PBEsol+DMFT gives indium at a substitutional site in γ-nickel (sublattice concentration 1/27) a largest lasting moment of a d shell in the paramagnet of 0.322 μB and a largest instantaneous moment of a d shell of 1.045 μB.
PBEsol+DMFT predicts that hexagonal Y₃IrCuNiAl₃ (space group No. 174) has a largest lasting moment of a d shell in the paramagnet of 0.041 μB, a largest instantaneous moment of a d shell of 1.008 μB and a mass enhancement of the quasiparticles of 1.022.
PBEsol+DMFT predicts that rhombohedral CrNbCN (space group No. 160) has a largest lasting moment of a d shell in the paramagnet of 1.394 μB, a largest instantaneous moment of a d shell of 2.267 μB and a mass enhancement of the quasiparticles of 3.131.
PBEsol+DMFT predicts that ruthenium replacing vanadium (site 1 of 3) in monoclinic pentavanadium octasulfide (space group No. 12) (sublattice concentration 1/10) has a largest lasting moment of a d shell in the paramagnet of 1.836 μB and a largest instantaneous moment of a d shell of 2.328 μB.
PBEsol+DMFT gives orthorhombic FeCo₂PdNi₄ (space group No. 47) a largest lasting moment of a d shell in the paramagnet of 2.317 μB and a largest instantaneous moment of a d shell of 2.634 μB.
PBEsol+DMFT gives orthorhombic CrCo₃Rh₅ (space group No. 44) a largest lasting moment of a d shell in the paramagnet of 0.797 μB, a largest instantaneous moment of a d shell of 2.368 μB and a mass enhancement of the quasiparticles of 1.850.
PBEsol+DMFT predicts that the (010) surface of Ir5RhAl6 (space group Cmmm) (19.0 Å film) has a largest lasting moment of a d shell in the paramagnet of 0.074 μB, a largest instantaneous moment of a d shell of 1.120 μB and a mass enhancement of the quasiparticles of 1.020.
PBEsol+DMFT predicts that iron replacing ruthenium in orthorhombic RuCuO₄ (space group No. 30) (sublattice concentration 1/4) has a largest lasting moment of a d shell in the paramagnet of 2.737 μB and a largest instantaneous moment of a d shell of 3.061 μB.
PBEsol+DMFT predicts that orthorhombic VW₂GeSi₅ (space group No. 42) has a largest lasting moment of a d shell in the paramagnet of 0.244 μB, a largest instantaneous moment of a d shell of 1.813 μB and a mass enhancement of the quasiparticles of 1.139.
PBEsol+DMFT gives cubic CoGaSn (space group No. 216) a largest lasting moment of a d shell in the paramagnet of 0.149 μB and a largest instantaneous moment of a d shell of 1.337 μB.
PBEsol+DMFT predicts that trigonal Co₈NiAg (space group No. 156) has a largest lasting moment of a d shell in the paramagnet of 0.979 μB and a largest instantaneous moment of a d shell of 1.680 μB.
PBEsol+DMFT predicts that tetragonal Mn₂Au₃Al (space group No. 99) has a largest lasting moment of a d shell in the paramagnet of 3.856 μB and a largest instantaneous moment of a d shell of 3.940 μB.
PBEsol+DMFT predicts that Ge substituting for Ga in TiGa2F8 (space group C2/m) (1 in 6) has a largest lasting moment of a d shell in the paramagnet of 0.981 μB and a largest instantaneous moment of a d shell of 1.272 μB.
PBEsol+DMFT gives Sn substituting for Fe (12-fold site) in Fe5Al8 (space group I-43m) (1 in 10) a largest lasting moment of a d shell in the paramagnet of 1.278 μB and a largest instantaneous moment of a d shell of 1.994 μB.
PBEsol+DMFT predicts that a (110)-oriented surface of tetragonal MnRu₅Ga₄ (space group No. 123) (8.4 Å thick layer) has a largest lasting moment of a d shell in the paramagnet of 3.644 μB and a largest instantaneous moment of a d shell of 3.807 μB.
PBEsol+DMFT predicts that a (110) surface slab of MoMn₂Al (thickness of about 8 Å, with substitution of the outermost Al by Ga) has a largest lasting moment of a d shell in the paramagnet of 1.827 μB, a largest instantaneous moment of a d shell of 2.644 μB and a mass enhancement of the quasiparticles of 2.834.
PBEsol+DMFT predicts that tetragonal Ba₂CuNi₃P₈ (space group No. 115) has a largest lasting moment of a d shell in the paramagnet of 0.053 μB, a largest instantaneous moment of a d shell of 0.978 μB and a mass enhancement of the quasiparticles of 1.132.
PBEsol+DMFT gives a neutral chromium vacancy in orthorhombic V₂Cr₂GaSe₈ (space group No. 44) (26 atoms per supercell) a largest lasting moment of a d shell in the paramagnet of 3.179 μB and a largest instantaneous moment of a d shell of 3.415 μB.
PBEsol+DMFT gives a neutral iodine vacancy (site 2 of 2) in orthorhombic NbCl₂I₂ (space group No. 71) (40 atoms per supercell) a largest lasting moment of a d shell in the paramagnet of 0.293 μB and a largest instantaneous moment of a d shell of 1.599 μB.
PBEsol+DMFT predicts that cubic MnRuCoGa (space group No. 216) has a largest lasting moment of a d shell in the paramagnet of 3.122 μB and a largest instantaneous moment of a d shell of 3.382 μB.
PBEsol+DMFT gives tetragonal Ni₃Fe (space group No. 123) a largest lasting moment of a d shell in the paramagnet of 2.131 μB and a largest instantaneous moment of a d shell of 2.542 μB.
PBEsol+DMFT gives monoclinic CsK₂Cr₃Te₆ (space group No. 12) a largest lasting moment of a d shell in the paramagnet of 3.470 μB and a largest instantaneous moment of a d shell of 3.656 μB.
PBEsol+DMFT gives cobalt replacing iron (12-fold site) in tetragonal Fe₅GaP (space group No. 123) (sublattice concentration 1/20) a largest lasting moment of a d shell in the paramagnet of 2.123 μB and a largest instantaneous moment of a d shell of 2.479 μB.
PBEsol+DMFT gives a (11-20) surface slab of TiAgIn (thickness of about 9 Å, with substitution of the outermost Ag by Au) a largest lasting moment of a d shell in the paramagnet of 0.531 μB, a largest instantaneous moment of a d shell of 1.760 μB and a mass enhancement of the quasiparticles of 1.408.